First-principles data

rhombohedral MgRh₄Zr₃ in #166 / r²SCAN / reflectance (450 nm): 44 % / reflectance (550 nm): 38 % / reflectance (633 nm): 40 % / reflectance (650 nm): 42 %